Calculated properties

C₁₈H₁₄F₆N₂ (P2₁/c, #14) | r2SCAN+rVV10 | mean Bader basin volume V_Bader of C: 9.4 Å³ | mean Bader basin volume V_Bader of H: 6.6 Å³ | mean Bader basin volume V_Bader of N: 14.7 Å³ | mean Bader basin volume V_Bader of F: 15.4 Å³
Sc3CoGa3Si2 (P-62m) | DFT (r2SCAN) | mean Bader basin volume V_Bader of Sc: 11.2 Å³ | mean Bader basin volume V_Bader of Co: 16.0 Å³ | mean Bader basin volume V_Bader of Ga: 16.6 Å³ | mean Bader basin volume V_Bader of Si: 23.1 Å³
Gd₆IrO₁₂ (R3̄, #148) | DFT (r2SCAN) | mean Bader basin volume V_Bader of Gd: 14.6 Å³ | mean Bader basin volume V_Bader of Ir: 11.0 Å³ | mean Bader basin volume V_Bader of O: 14.1 Å³
CuFeF₆ (Fm3̄m, #225) | r2SCAN+U | mean Bader basin volume V_Bader of Cu: 7.0 Å³ | mean Bader basin volume V_Bader of Fe: 6.9 Å³ | mean Bader basin volume V_Bader of F: 14.5 Å³
Sr₂RhAuIn₄ (Amm2, #38) | DFT (r2SCAN) | mean Bader basin volume V_Bader of Sr: 19.8 Å³ | mean Bader basin volume V_Bader of Rh: 25.0 Å³ | mean Bader basin volume V_Bader of Au: 28.4 Å³ | mean Bader basin volume V_Bader of In: 26.7 Å³
Tl₂AlPu₃O₁₂ (C2/m, #12) | r2SCAN+U | mean Bader basin volume V_Bader of Tl: 31.1 Å³ | mean Bader basin volume V_Bader of Al: 3.3 Å³ | mean Bader basin volume V_Bader of Pu: 13.9 Å³ | mean Bader basin volume V_Bader of O: 14.0 Å³
Sm(SO₄)(OH) (P2₁/c, #14) | DFT (r2SCAN) | mean Bader basin volume V_Bader of Sm: 14.8 Å³ | mean Bader basin volume V_Bader of H: 2.3 Å³ | mean Bader basin volume V_Bader of S: 3.3 Å³ | mean Bader basin volume V_Bader of O: 13.7 Å³
C₆H₁₆F₆N₂OTi (P1̄, #2) | r2SCAN+rVV10 | mean Bader basin volume V_Bader of N: 8.7 Å³ | mean Bader basin volume V_Bader of H: 4.5 Å³ | mean Bader basin volume V_Bader of Ti: 6.4 Å³ | mean Bader basin volume V_Bader of C: 7.8 Å³ | mean Bader basin volume V_Bader of O: 18.9 Å³ | mean Bader basin volume V_Bader of F: 15.3 Å³